Formula	System	Theory	Remark	Result
surface reaction MoF3_ads → MoF2_ads + F_ads on tetragonal MoSi2(110) terminated by both Mo and Si atoms	-	harmonic transition-state theory on rev-vdW-DF2	this method missed its lab check on barriers	200 °C forward rate constant, log10(k/s⁻¹) 4.9; 300 °C forward rate constant, log10(k/s⁻¹) 6.3; 400 °C forward rate constant, log10(k/s⁻¹) 7.2; common logarithm of the rate constant of the back reaction in s⁻¹ per site, at 300 °C and unit coverages 7.2
cubic yttrium sesquioxide	(Si_Y + Al_Y) complex, charge -1, on the Y site with 6 O at 2.28 Å and the Y site with 6 O at 2.25 to 2.33 Å, atom: Si with 3 O at 1.73 to 1.81 Å, part of the defect	HSE06 ΔSCF on r2SCAN geometries	such values missed their lab check; the frozen core may make Si's shifts 10 to 20% too large	Si 2p XPS chemical shift vs. Si on the Y site (q = +1) -2.36 eV
bare Cu(100)	Zr atom (bonded to 4 Cl, and to 5 Cu of the surface) of intact adsorbed ZrCl4, coverage 0.99 per nm²	r2SCAN ΔSCF on r2SCAN+rVV10 geometries	not checked against measurements; less sure for a transition metal in a compound	Zr 3d5/2 BE shift from Zr with 4 bonded Cl neighbors in ZrCl4 vapor (WF of the adsorbate-free surface added) -4.21 eV; initial-state Zr 3d5/2 binding energy shift (vs. Zr bound to 4 Cl in gaseous ZrCl4, work function of the adsorbate-free surface added) -0.78 eV; final-state (FS) term of the Zr 3d5/2 CLS (ref. Zr bound to 4 Cl in ZrCl4 gas, adsorbate-free surface WF added) -3.43 eV
bare Co(0001) slab	O atom (bonded to C) of intact adsorbed CO, coverage 1.19 per nm²	r2SCAN ΔSCF on r2SCAN+rVV10 geometries	-	O 1s BE (vs. E_F, one-point calibration to experiment) 530.74 eV
chlorine at the (20-21)[1-210] symmetric tilt grain boundary in hcp ruthenium	one solute atom per 0.72 nm²	RPBE	only its sign in r2SCAN was checked against measurements	effect of solute on work of separation, per solute atom, Rice-Wang (positive = cohesion-enhancing, negative = embrittling), ground-state solute site on either fracture surface -4.88 eV
amorphous In-Ga-Zn oxide (In:Ga:Zn = 3:2:1)	O atom (bonded to 2 In, 1 Ga and 1 Zn; 2.87 Å from the defect) at an O vacancy holding one H (charge +1; as H on metal; the missing O was bonded to 2 In, 1 Ga and 1 Zn; nearest metals In at 2.0 Å, In at 2.1 Å, Ga at 2.7 Å, Zn at 2.9 Å and Zn at 3.0 Å)	r2SCAN	not checked against measurements; a learned potential made the glass; without the cell's charged background, about 0.2 eV higher per unit of positive charge; with the core hole its sign may differ	O 1s BE shift (initial state only) vs. mean O BE of the defect-free film 0.22 eV; O 1s binding energy shift without final-state effects, relative to the same atom in the absence of the defect 0.20 eV
H/Si(100)-(2×1) with H-Si-Si-H dimers	etch step (*Si)2(*SiH)SiF + HF(g) + H2O(g) → (*Si)(*SiH)SiF2 + *SiH + H2O(g) (HF breaking the Si-Si back bond, with H2O as the proton's relay; doped with As; As in place of a subsurface Si, two bonds from the site), 1.18 nm² cell	transition-state theory on RPBE//r2SCAN+rVV10	r2SCAN+rVV10 missed its lab check on barriers; a lower path may exist; a state is metallic, and so sensitive to the k-mesh; for very heavy doping, and the dopant's effect is uncertain by about 0.1 eV	common logarithm of the rate coefficient in s⁻¹ for crossing the barrier from the adsorbed state at 25 °C -9.6
Si dangling bond with three Si back-bonds in the near-interface region of Si(001) covered by SiO2	0.7 Å into the Si from interface 2, total charge 0, reaction: Si• + H2 → Si-H + H	LC-ωPBE	one path at one site in one model; an end point may not be fully relaxed; the same calculation in HSE06 missed its lab check	ΔE(∞), reactants and products each at infinite separation 0.98 eV